{"compound": "Ca3O12Sn4Sr", "space_group": "Pm, No. 6", "method": "r2SCAN", "lattice constant a [Å]": 5.567, "lattice constant b [Å]": 7.949, "lattice constant c [Å]": 5.700}
{"compound": "NbNi7", "space_group": "P-6m2, No. 187", "method": "HSE06", "density of states within about 0.4 eV of the Fermi level [states/eV per atom]": 0.702}